DFT results

According to r2SCAN meta-GGA, Ag2CdGeS4 in Pmn21 has a lattice thermal conductivity along the most conductive direction at 300 K (BTE, r2SCAN) of 0.89 W/m·K.